Computed values

We ran DFT-LDA on hexagonal TaB₂ and found that its DOS near EF (about ±0.2 eV) is 0.324 states/eV per atom, its Fermi velocity averaged over the Fermi surface is 9.071 10⁵ m/s, its intraband plasma frequency ωp (isotropic average) is 9.324 eV, its in-plane Drude plasma frequency is 9.234 eV, its c-axis Drude plasma frequency is 9.500 eV and its product of resistivity and electron mean free path, averaged over directions is 5.675 10⁻¹⁶ Ω m².